DFT results

formula; case; theory; closest nitrogen–fluorine distance, charge state 0 [Å]; closest nitrogen–fluorine distance, charge state -1 [Å]
alpha-AlF3; N in an interstitial position (N_i); r2SCAN meta-GGA; 1.37; 1.48